DFT results

crystal  symmetry  case  functional  remark  result
FeIr2Rh2  Cm  -  PBEsol+DMFT  not the ground state  largest lasting moment of a d shell in the paramagnet 2.130 μB; largest instantaneous moment of a d shell 2.577 μB
CoNi3S4  P-43m  -  PBEsol+DMFT  -  largest lasting moment of a d shell in the paramagnet 0.343 μB; largest instantaneous moment of a d shell 1.533 μB; mass enhancement of the quasiparticles 1.405
CrC4  P4/mnc  -  PBEsol+DMFT  -  largest lasting moment of a d shell in the paramagnet 2.238 μB; largest instantaneous moment of a d shell 2.805 μB
L12-ordered CoNi₃  -  +2.4% biaxial strain in (001), no Poisson relaxation  PBEsol+DMFT  -  largest lasting moment of a d shell in the paramagnet 1.530 μB; largest instantaneous moment of a d shell 1.843 μB
intermetallic IrCo₇  Fm3̄m, #225  -  PBEsol+DMFT  -  largest lasting moment of a d shell in the paramagnet 0.983 μB; largest instantaneous moment of a d shell 1.688 μB; mass enhancement of the quasiparticles 2.210
LiRuBr₆ (lithium ruthenium bromide)  R3̄, #148  -  PBEsol+DMFT  not the ground state  largest lasting moment of a d shell in the paramagnet 2.337 μB; largest instantaneous moment of a d shell 2.684 μB
intermetallic CrPt₂  Immm, #71  -  PBEsol+DMFT  not the ground state  largest lasting moment of a d shell in the paramagnet 1.480 μB; largest instantaneous moment of a d shell 2.578 μB; mass enhancement of the quasiparticles 2.280
intermetallic Ni₂AgAu  P2/m, #10  -  PBEsol+DMFT  -  largest lasting moment of a d shell in the paramagnet 0.547 μB; largest instantaneous moment of a d shell 1.023 μB; mass enhancement of the quasiparticles 3.427